Computed values

According to HSE, a near-interface Si vacancy at nitrided SiO2 on the polar faces of 4H-SiC (depth 3.2 Å into 4H-SiC measured from interface 1, the (0001) Si face of 4H-SiC facing nitrided SiO2) (remark: one site in one model; a metastable level; this method missed its lab check) has a transition level above valence band of 4H-SiC (-1/-2) of 2.10 eV.